ZnTe (F-43m, no. 216), pair made of substitutional Cl on the Te site and a H interstitial (Cl_Te–H_i), in its lowest form at each charge | HSE06 (remark: the pair may not be bound; not checked against measurements) | transition level ε(0/2+) measured from the VBM: 0.47 eV | shift per unit pressure of the (+2/0) defect level measured from the valence band edge, E_T − E_V: -103 meV/GPa | d(E_C − E_T)/dp, +2/0 level: 212 meV/GPa
cubic Sc2O3 (Ia-3, no. 206), pair made of substitutional N on the O site and a Sc monovacancy (NO–VSc), in its lowest form at each charge | HSE06 (remark: not checked against measurements) | transition level ε(1+/2+) measured from the VBM: 2.28 eV | shift per unit pressure of the (+2/+1) defect level measured from the valence band edge, E_T − E_V: -22 meV/GPa | d(E_C − E_T)/dp, +2/+1 level: 30 meV/GPa